Computed values

| compound | space group | system | method | remark | result |
|---|---|---|---|---|---|
| Ba3Ga2 | - | slab cut parallel to the (110) plane, ≈12 Å thick, Ba → Eu substitution at the outermost Ba sites | HSE06 | - | E_vac − E_F 2.4 eV |
| In4Al2P5Sb | No. 1 | Si-for-P substitution (site 5 of 5), site fraction 1/10 | TPSSh | - | computed occupied-unoccupied gap 0.000 eV |
| Sc3GaO | No. 63 | - | SevenNet-l3i5 (machine-learned potential) | - | polycrystalline shear modulus in the Voigt-Reuss-Hill approximation 40.69 GPa; Young's modulus (Voigt–Reuss–Hill average) 106.3 GPa; Voigt-Reuss-Hill Poisson ratio ν_VRH 0.306; polycrystalline longitudinal sound velocity 5.827 km s⁻¹; shear sound speed (polycrystalline) 3.082 km s⁻¹; θ_D^el 398.1 K |
| Ti5TaAl6 | No. 65 | neutral vacant Ti site (next to 8 Al and 4 Ti), vs. pure elements, 36 atoms/cell | r²SCAN+SOC | - | formation energy E_f 2.1 eV |
| Zr2TiMnS6 | No. 146 | neutral vacant Zr site (site 1 of 2), vs. pure elements, 30 atoms/cell | r2SCAN | doubtful: it includes the strain energy of another functional's geometry | formation energy E_f 3.9 eV |
| YFe2Ga2C | No. 123 | neutral Ga-on-Fe antisite defect, 24 atoms/cell | r2SCAN | doubtful: a missing or small moment may come from starting with too little spin, or none | near-Fermi-level density of states (DOS, window half-width ≈ 0.4 eV) 0.516 states/eV per atom |
| Sr2YRh4Sb3 | No. 115 | - | r²SCAN+SOC | doubtful: the average over energy may be far from the value at the Fermi level itself, and can even change the other way | near-Fermi-level density of states (DOS, window half-width ≈ 0.4 eV) 0.617 states/eV per atom |
| MnFe2Ni | No. 139 | - | HSE06 | - | magnetic moment 2.5 μ_B/atom |
| Ga3Bi | No. 99 | In-for-Bi substitution, site fraction 1/8 | PBEsol | doubtful: it relaxed to a cell whose proportions differ from the given one's by over 8% | near-Fermi-level density of states (DOS, window half-width ≈ 0.4 eV) 0.450 states/eV per atom |
| Zr2Ti2N3 | C2/m | (001) surface, 5.1 Å film | PBEsol | - | surface energy per unit area 2.2 J/m2 |
| WMo2Al8 | No. 12 | Hg-for-Al substitution (next to 8 Al, 3 Mo and 1 W), site fraction 1/24 | r²SCAN+SOC | - | energy of substitution 1.8 eV |
| ordered Sc7Hf0.5Ti0.5 | No. 38 | neutral vacant Sc site (site 7 of 7), vs. pure elements, 32 atoms/cell | HSE06 | doubtful: it includes the strain energy of another functional's geometry | formation energy E_f 2.3 eV |
| InGa4Al2As7 | No. 160 | neutral vacant As site (site 2 of 7), 42 atoms/cell | r²SCAN+D3(BJ) | - | net μ_spin per cell 1 μB; largest atomic spin magnetic moment 0.138 μB |
| Mn2B | No. 140 | Mo-for-Mn substitution, site fraction 1/16 | SOGGA | doubtful: it includes the strain energy of another functional's geometry | energy of substitution 0.8 eV |
| ScCu4In | F-43m | Zn substituting for Cu, 1 in 16 | PBEsol | - | energy of substitution 0.2 eV |
| RuCo4Al5 | Cmmm | - | PBEsol | - | ΔH_f -0.6 eV/atom |